First-principles data

formula, symmetry, system, theory, theoretical lowest direct bandgap [eV]
InGa2Al3N6, Cm, at 4 GPa, HSE06@PBE, 3.268